compound, space group, functional, remark, result
Cd4Te3Se, R3m, r2SCAN+rVV10 with HSE06 band edges, -, Fermi-level limit for hole doping measured upward from the top of the valence band -0.28 eV; n-type Fermi-level limit below the conduction band edge -0.59 eV
BaSr2AlO4F, I4/mcm, r2SCAN with HSE06 band edges, only lower bounds, Fermi-level limit for hole doping measured upward from the top of the valence band 0.40 eV; n-type Fermi-level limit below the conduction band edge 1.80 eV
Ag2CdSnSeS3, Cm, r2SCAN+rVV10 with HSE06 band edges, -, Fermi-level limit for hole doping measured upward from the top of the valence band 0.37 eV; n-type Fermi-level limit below the conduction band edge 0.06 eV
Ge3F8, P21/c, r2SCAN+rVV10 with HSE06 band edges, -, Fermi-level limit for hole doping measured upward from the top of the valence band 1.56 eV